[r2SCAN+rVV10] cristobalite-like germanium diselenide (#122), substitutional Cr on the Ge site: net atomic charge of Cr from Bader analysis, defect charge state -3 = 1.20 e